1. Co3Fe4Mn (Pmm2): r²SCAN density of states within about 0.2 eV of the Fermi energy 1.031 states/eV per atom, spin polarization near the Fermi level -64.38 %, largest single-site spin moment (m_max) 2.971 Bohr magnetons
2. InAg4Ba2Ge3 (P-4m2), lattice fixed to that of Ba2Ag4InSn3: PBEsol density of states within about 0.2 eV of the Fermi energy 0.534 states/eV per atom, shear modulus (VRH average) 19.19 GPa, E_Hill 48.55 GPa, elastic stiffness c11 64.70 GPa, elastic stiffness c12 10.63 GPa, elastic stiffness c13 26.37 GPa
3. PtAgNi (Imma), pressurized to 4.5 GPa: PBEsol density of states within about 0.2 eV of the Fermi energy 1.299 states/eV per atom, spin polarization near the Fermi level -62.34 %, largest single-site spin moment (m_max) 0.533 Bohr magnetons
4. Li3In (I4/mmm): r²SCAN density of states within about 0.2 eV of the Fermi energy 0.377 states/eV per atom, ⟨vF⟩ 8.993 10⁵ m/s, shear modulus (VRH average) 15.40 GPa, E_Hill 38.50 GPa, elastic stiffness c11 55.66 GPa, elastic stiffness c12 -0.31 GPa
5. SnCd4S3Se2 (I4/mmm), pressurized to 1 GPa: LDA density of states within about 0.2 eV of the Fermi energy 0.144 states/eV per atom
6. Ni2PdPtMn2 (P4/mmm), pressurized to 2 GPa: LDA density of states within about 0.2 eV of the Fermi energy 1.364 states/eV per atom, spin polarization near the Fermi level 10.94 %, largest single-site spin moment (m_max) 3.151 Bohr magnetons, μ_orb of the most magnetic element 0.014 Bohr magnetons
7. Bi3Sb2Se (Immm): PBEsol density of states within about 0.2 eV of the Fermi energy 0.535 states/eV per atom
8. Rh2Cu2WMo (Imm2): HSE06 density of states within about 0.2 eV of the Fermi energy 0.711 states/eV per atom
9. GaZnTa4C2 (P-6m2): r²SCAN density of states within about 0.2 eV of the Fermi energy 0.339 states/eV per atom
10. Al3Ru2Nb (P4/mmm), +2.25% shear, axes [001] and [100]: r²SCAN density of states within about 0.2 eV of the Fermi energy 0.665 states/eV per atom, E_strain 2.814 meV per atom, shear stress 2.799 GPa
11. Cu2Ni5V (I4/mmm), biaxially strained by +2.4% in the (001) plane: LAK density of states within about 0.2 eV of the Fermi energy 0.618 states/eV per atom
12. Li2BaSi (P6_3/mmc): HSE06 density of states within about 0.2 eV of the Fermi energy 0.124 states/eV per atom